DFT results

With DFT-PBEsol, we obtain for Cd4Zn2Se3S3 (space group Pc) (2 + 2 superlattice) a reciprocal of the direction-averaged inverse hole effective mass of 0.233 m₀.

With DFT-PBE, we obtain for PtSiTi (space group F-43m) a reciprocal of the direction-averaged inverse hole effective mass of 0.754 m₀.